Computed values

Calculations on Cu in place of one W atom 1.2 Å below the Si-terminated tetragonal WSi2(112) surface with rev-vdW-DF2 yield a Cu height above the topmost atoms of the clean surface of -1.39 Å, a deviation of the copper atom from the regular lattice position of 0.18 Å, a r(Cu–nearest Si) of 2.46 Å, a q_Bader(Cu) of -0.11 e and a max. host atom displacement of 0.22 Å.
With rev-vdW-DF2, we obtain for Cu in place of one Si atom in the top plane of the Si-terminated tetragonal MoSi2(112) surface (remark: metastable, as the impurity lies lower away from the site) a Cu height above the topmost atoms of the clean surface of 0.12 Å, a deviation of the copper atom from the regular lattice position of 0.17 Å, a r(Cu–nearest Si) of 2.47 Å, a r(Cu–nearest Mo) of 2.65 Å, a q_Bader(Cu) of -0.04 e and a max. host atom displacement of 0.15 Å.
With rev-vdW-DF2, we obtain for substitutional Cu at the Si site 3.0 Å below the Co/Si-terminated CoSi(100) surface a Cu height above the topmost atoms of the clean surface of -2.97 Å, a deviation of the copper atom from the regular lattice position of 0.01 Å, a r(Cu–nearest Co) of 2.42 Å, a r(Cu–nearest Si) of 2.62 Å, a q_Bader(Cu) of 0.00 e and a max. host atom displacement of 0.16 Å.
Calculations on Cu in place of one Si atom 3.3 Å below the Ni/Si-terminated NiSi(010) surface (axes b < a < c) with rev-vdW-DF2 yield a Cu height above the topmost atoms of the clean surface of -3.25 Å, a deviation of the copper atom from the regular lattice position of 0.08 Å, a r(Cu–nearest Ni) of 2.41 Å, a r(Cu–nearest Si) of 2.51 Å, a q_Bader(Cu) of 0.03 e and a max. host atom displacement of 0.21 Å.
Calculations on Cu substituted for one Ta atom 3.7 Å beneath the N-terminated (101̄1) surface of ε-TaN with rev-vdW-DF2 yield a Cu height above the topmost atoms of the clean surface of -3.51 Å, a deviation of the copper atom from the regular lattice position of 0.26 Å, a r(Cu–nearest N) of 2.12 Å, a q_Bader(Cu) of 0.63 e and a max. host atom displacement of 0.29 Å.
Calculations on Cu_Ir in Ir(111) (site depth 2.2 Å) with rev-vdW-DF2 yield a Cu height above the topmost atoms of the clean surface of -2.24 Å, a deviation of the copper atom from the regular lattice position of 0.06 Å, a r(Cu–nearest Ir) of 2.68 Å, a q_Bader(Cu) of 0.37 e and a max. host atom displacement of 0.05 Å.
Calculations on Cu in place of one Pd atom 2.3 Å below the Pd(111) surface with rev-vdW-DF2 yield a Cu height above the topmost atoms of the clean surface of -2.27 Å, a deviation of the copper atom from the regular lattice position of 0.01 Å, a r(Cu–nearest Pd) of 2.72 Å, a q_Bader(Cu) of 0.30 e and a max. host atom displacement of 0.06 Å.
Calculations on the Si-terminated NbSi₂(101̄2) slab with Cu substituted at one Si site 0.4 Å below the surface with rev-vdW-DF2 yield a Cu height above the topmost atoms of the clean surface of -0.33 Å, a deviation of the copper atom from the regular lattice position of 0.14 Å, a r(Cu–nearest Si) of 2.50 Å, a r(Cu–nearest Nb) of 2.67 Å, a q_Bader(Cu) of -0.29 e and a max. host atom displacement of 0.07 Å.